Computed values

formula & symmetry & system & functional & E_vac − E_CBM [eV] \\
\hline
MgP₂Si & No. 33 & (100) facet, outermost layer P, subsurface Mg, from the bulk band edges & r2SCAN & 3.61 \\